Computed values

HSE06 (partly with r2SCAN force constants) + T-matrix gives Al on C's site in 4H-SiC in P63mc (4H polytype, hexagonal (h) C site, charge -1) (remark: not checked against measurements; the defect's scattering is probably a little low; a weak resonance can come from the cell's size; from a small supercell, whose images affect the defect strongly) a resonance frequency for phonon scattering of 5.9 THz.